According to EV93, orthorhombic TaW2B4 [Immm] has an electronic density of states near the Fermi level (within about 0.2 eV) of 0.303 states/eV per atom.

At the DFT (PBEsol) level, tetragonal BaPrAlO4 [I4mm] shows a formation energy per atom of -3.1 eV atom⁻¹.

According to evGW0@r2SCAN, Cs2CrF5 [P4/mmm] has a calculated energy band gap of 6.9 eV.

At the PBEsol+D3(BJ) level, tetragonal CsSrBi [P4/nmm] (at a pressure of 3 GPa) shows a calculated energy band gap of 1.1 eV.